Within PBE0-D3(BJ)//ωB97X-D3(BJ), the gas-phase dissociation ZnCl(NiPr2) → Zn(NiPr2) + Cl (remark: not checked against measurements) is found to have a bond cleavage energy at 0 K of 4.63 eV.
Within HSE06 on r2SCAN geometries, an In atom (bonded to 5 O at 2.06 to 2.25 Å) in a-InGaZnO4 cooled at a rate of 270 × 10¹² K/s (pristine structure from quench run 5) (remark: such values missed their lab check, which had only other elements; a learned potential made the glass) is found to have an indium-115 quadrupolar coupling C_Q of 201 MHz.